## Ba2RhPd3In4 (space group P-4m2)
DFT-r2SCAN results
mean Bader basin volume V_Bader of Ba: 26.6 Å3
mean Bader basin volume V_Bader of Rh: 24.1 Å3
mean Bader basin volume V_Bader of Pd: 25.4 Å3
mean Bader basin volume V_Bader of In: 22.6 Å3